{"formula": "Ga3AsTeSe2", "sg": "Cm, monoclinic", "xc": "HSE06 with spin-orbit coupling", "HSE06 Rashba fraction of the VBM spin texture [%]": 36}